DFT results

Calculations on SrCuTeF [P4/nmm] with r2SCAN meta-GGA yield a density of 5.98 g/cm³, an energy above competing phases of 6 meV/atom and a cohesive energy of 4.33 eV/atom.